First-principles data

Crystal, Case, Functional, Remark, O K-edge onset energy (σ = 0.25 Mb) [eV], Centre of gravity of the oxygen K-edge X-ray absorption spectrum over 528–548 eV [eV], "E_peak (O K-edge XAS, peak 1 of 4) [eV]", Energy of the 2nd of 4 maxima in the oxygen K-edge X-ray absorption spectrum [eV], Oxygen K-edge NEXAFS peak position (3rd peak out of 4) [eV], Location of the 4th of 4 maxima in the O K-edge absorption cross-section [eV]
low-density amorphous InGaZnO4 (5.24 g/cm³), "O atom (neighbours Zn at 1.87 Å (which has 3 O), Zn at 1.98 Å (4 O), Zn at 2.08 Å (4 O), In at 2.20 Å (3 O); 2.55 Å from the defect) at an O vacancy (charge 0; the missing O was bonded to 3 In and 1 Zn; nearest metals In at 1.5 Å, In at 2.0 Å, Zn at 2.8 Å, In at 2.8 Å and In at 3.3 Å), 1 eV line broadening, absolute energy scale set by the measured peak of ZnO", LAK with a full core hole on r2SCAN geometries, such values missed their lab check; a learned potential made the glass, 531.72, 538.25, 533.8, 535.3, 540.9, 543.3